DFT results

The point defect V_Se (q = 0) (site 1 of 8) in Cd5Zn3Se8 (P3m1, No. 156) (48-atom cell, from the pure elements) was studied in SevenNet-l3i5 (machine-learned potential) (remark: doubtful: this method may have relaxed the cell to another structure than the given one), where its formation energy equals 2.5 eV.
Within PBEsol, the point defect Pt_Ge (q = 0) (site 3 of 3) in Pd4PtNiGe3 (P1, No. 1) (27-atom cell, from the pure elements) is found to have a formation energy of 3.1 eV.
Within PBEsol, a neutral Sn vacancy (next to 3 Se and 3 Sn) in Sn5Se4 (P21/c) (36-atom cell, Sn-rich) is found to have a formation energy of 1.0 eV.
The point defect V_N (q = 0) in Ti3HfCN3 (Pm-3m, No. 221) (32-atom cell, from the pure elements) was studied in SevenNet-0 (machine-learned potential), where its formation energy equals 3.3 eV.
The point defect La_Sc (q = 0) in LaSc2Zn (P4/mmm, No. 123) (32-atom cell, from the pure elements) was studied in r2SCAN+D3(BJ), where its formation energy equals 0.1 eV.
Within SCAN+rVV10, a neutral O vacancy in MgLa2GeO6 (R-3) (30-atom cell, from the pure elements) (remark: doubtful: it includes the strain energy of another functional's geometry) is found to have a formation energy of 5.7 eV.
The point defect V_Au (q = 0) (site 3 of 5) in MgAu14Al (P4/mmm, No. 123) (32-atom cell, from the pure elements) was studied in HSE06 (remark: doubtful: it includes the strain energy of another functional's geometry), where its formation energy equals 0.6 eV.
Within r2SCAN, the point defect Ni_Si (q = 0) (site 2 of 2) in RuCoNi2Si8 (I4/mmm, No. 139) (24-atom cell, from the pure elements) is found to have a formation energy of 0.9 eV.